When DyCuAl3 (I4mm) is calculated with phonons alone in r2SCAN, at 300 K, the mean free path of conduction electrons at 300 K with the r2SCAN meta-GGA is 16.8 nm.

When Li2Pd5CuH7 (P4/mmm) is calculated with a learned potential, on a structure that the potential relaxed and DFT didn't, the volume of the MLFF-optimized structure without DFT optimization is 8.28 A^3/atom, the ΔE_f with both energy and relaxation from an ML potential instead of DFT is -0.181 eV atom⁻¹ and the MLIP energy above competing phases (MLIP-relaxed structure, no DFT relaxation) is 51 meV atom⁻¹.